DFT results

At the GGA-PBEsol level, La5LuF18 [No. 1] shows a formation energy of -4.13 eV atom⁻¹.